{"formula": "γ′-Fe₃PtN", "xc": "DFT-r2SCAN", "net magnetization [μB/atom]": 1.8, "measured": "saturation moment per atom 1.58 μB (fcc)"}
{"formula": "WN2", "sg": "P6422", "case": "(10-11) surface, 7.9 Å film", "xc": "DFT-r2SCAN", "CBM depth below vacuum [eV]": 5.0}
{"formula": "Ca₂VMnO₇", "sg": "Cm, monoclinic", "case": "neutral native Ca interstitial, 33-atom supercell, elemental reference states", "xc": "DFT-r2SCAN", "E_f [eV]": -3.8}
{"formula": "MgAgCu₂ (100)", "sg": "I4/mmm, tetragonal", "case": "9.6 Å thick layer", "xc": "SCAN+rVV10", "remark": "doubtful: it includes the strain energy of another functional's geometry", "γ_surf [J/m²]": 1.4}
{"formula": "NiTeO₄", "sg": "P1̄, triclinic", "case": "neutral native O interstitial, 36-site supercell", "xc": "r2SCANh", "calculated widest DOS gap near the Fermi level E_F [eV]": 2.130, "calculated energy gap between occupied and unoccupied states [eV]": 2.130, "total spin magnetic moment of the cell [μB]": 0.000, "largest local spin magnetic moment μ_spin [μB]": 1.725}
{"formula": "Hf₂PtAu", "case": "(001) surface slab, slab thickness of about 13 Å, indexed in the ordered cell, Hf atoms nearest the surface replaced with Ti", "xc": "DFT-PBEsol", "net magnetization [μB/atom]": 0.1}
{"formula": "BaZnGa", "sg": "Pnma, orthorhombic", "xc": "PET-MAD-S 1.6 (machine-learned potential)", "G_VRH [GPa]": 17.68, "Hill-averaged Young's modulus [GPa]": 44.86, "Poisson's ratio (Hill)": 0.269, "polycrystalline longitudinal elastic wave velocity v_l [km s⁻¹]": 3.072, "polycrystalline transverse sound velocity [km s⁻¹]": 1.728, "θ_D from the mean sound velocity [K]": 194.6}
{"formula": "orthorhombic cobalt diselenide", "sg": "Pnnm, orthorhombic", "xc": "BEEF-vdW", "density of electronic states g(E) within roughly 0.2 eV on either side of the Fermi level [states/eV per atom]": 0.855}